Calculated properties

PtPdGeSi (Pmc21), +0.8% uniaxial strain along [001] | MACE-MPA-0 (machine-learned potential) | ΔE vs. the undeformed cell 0.431 meV per atom | uniaxial stress (+ tensile, − compressive) 1.086 GPa